With HSE06, we obtain for S on O's site next to a vacancy of O in alpha-quartz SiO2 (space group P3221) (charge +1, spin 1/2, about C1 symmetry, nucleus: S with 2 Si at 2.10 Å, part of the defect, 2.1 Å from the atom with the most spin) (remark: this charge is never the stable one; the isotropic part lacks core polarization) a ³³S HFC tensor principal component (smallest in magnitude) of 51.4 MHz, an intermediate-magnitude principal value of the ³³S hyperfine tensor of 51.6 MHz and a ³³S A-tensor eigenvalue with the largest absolute value of 83.9 MHz.